First-principles data

tantala (Pmmn, No. 59), (010) plane strained biaxially by -1% | DFT (PBE) | largest Ta–ligand distance in the first coordination shell 2.241 Å | (010) out-of-plane strain 0.798 %